DFT results

DFT-HSE06 run on o-HfO2 in Pca21, nearest-neighbor Mg(Hf)–Sc(Hf) pair, charge 0, spin 1/2, about C1 symmetry, nucleus: O with 2 Hf at 2.05 to 2.07 Å and 1 Sc at 2.16 Å, 2.67 Å from the atom with the most spin (remark: a lower, rearranged state exists; the electron may be partly the host's own) finished: a_iso(¹⁷O) = -7.24 MHz, electron–nuclear dipolar coupling constant T for ¹⁷O (A∥ = A_iso + 2T) = -8.32 MHz, ¹⁷O quadrupolar coupling constant CQ = 0.75 MHz, η_EFG = 0.06, spin density integrated over the atom's Voronoi cell = 0.046 electrons, atomic s spin population ρs (PAW sphere) = 0.001 electrons
r2SCAN on HSE06 geometries run on monoclinic O2Zr, nearest-neighbor Ga(Zr)–V(O) pair, charge +2, spin 1/2, on the O site with 3 Zr at a mean 2.09 Å, about C1 symmetry, nucleus: O with 1 Ga at 1.92 Å and 2 Zr at 2.07 to 2.20 Å, 2.57 Å from the atom with the most spin (remark: in a test radical the isotropic part was over 25% off the all-electron value) finished: a_iso(¹⁷O) = -20.5 MHz, electron–nuclear dipolar coupling constant T for ¹⁷O (A∥ = A_iso + 2T) = -15.7 MHz
DD-PBE0 on HSE06 geometries run on alpha-Al2O3, nearest-neighbor Mg(Al)–Mg(Al) pair, charge +1, spin 3/2, about C1 symmetry, nucleus: O with 2 Al at 1.83 to 1.97 Å and 2 Mg at 1.99 to 2.28 Å, with the most spin, mean of 2 alike (remark: the ground state is unsure) finished: a_iso(¹⁷O) = -16.3 MHz, electron–nuclear dipolar coupling constant T for ¹⁷O (A∥ = A_iso + 2T) = -39.0 MHz, ¹⁷O quadrupolar coupling constant CQ = -13.6 MHz, spin density integrated over the atom's Voronoi cell = 0.755 electrons